Computed values

formula & symmetry & system & functional & share of the lattice thermal conductivity that is tunnelling between modes at 300 K by the Boltzmann equation in r2SCAN, with one element's mass changed [%] & share of the heat-carrying phonons' scattering that is by four-phonon collisions at 300 K by the Boltzmann equation in r2SCAN, with one element's mass changed [%] & free path beyond which half of the heat is carried at 300 K by the Boltzmann equation in r2SCAN, with one element's mass changed [nm] & lattice thermal conductivity along a at 300 K by the Boltzmann equation in r2SCAN, with one element's mass changed [W/(m K)] & lattice thermal conductivity along b at 300 K by the Boltzmann equation in r2SCAN, with one element's mass changed [W/(m K)] & lattice thermal conductivity along c at 300 K by the Boltzmann equation in r2SCAN, with one element's mass changed [W/(m K)] \\
\hline
Ba2AlNbO6 & Fm-3m & temperature: 300, grain: 20, mass of: Ba, mass: 87.6 & Boltzmann equation in r2SCAN, with Ba's mass set to 87.6 & 6.11 & 4.6 & 29.4 & 8.66 & 8.66 & 8.66 \\
SrCaYInTe$_{4}$ & P2/m, #10 & temperature: 300, mass of: Sr, mass: 137.3 & Boltzmann equation in r2SCAN, with Sr's mass set to 137.3 & 7.20 & 16.5 & 18.0 & 1.71 & 1.95 & 1.57 \\
germania & Pbca, #61 & temperature: 300, mass of: Ge, mass: 118.7 & Boltzmann equation in r2SCAN, with Ge's mass set to 118.7 & 2.29 & 2.1 & 76.2 & 19.70 & 20.13 & 20.18 \\
Al$_{2}$BiSb (aluminum bismuth antimonide) & R3m, #160 & temperature: 300, mass of: Bi, mass: 121.8 & Boltzmann equation in r2SCAN+rVV10, with Bi's mass set to 121.8 & 0.16 & 20.3 & 277.7 & 36.90 & 36.90 & 34.43 \\